Within PET-OMat-S (machine-learned potential), the (101) Ni5Cu surface (space group P4/mmm, #123) (film thickness 9.6 Å) is found to have a surface energy of 2.24 J/m2.
Within hybrid DFT (HSE06), the (110) BaMgGe surface (space group P213, #198) (film thickness 15.3 Å) is found to have a surface energy of 0.59 J/m2.
the (100) MoCoNi2 surface (space group I4/mmm, #139) (film thickness 8.7 Å) was studied in EAM (force field), where its surface energy equals 1.90 J/m2.
the (10-10) Ti6In2N surface (space group P-3m1, #164) (film thickness 15.3 Å) was studied in DFT (r2SCAN), where its surface energy equals 1.71 J/m2.